1. Mg2Zn2Se3Te (Pm): HSE06 calculated smallest direct gap 2.410 eV
2. AsVO4 (I4_1/amd): mTASK calculated smallest direct gap 1.831 eV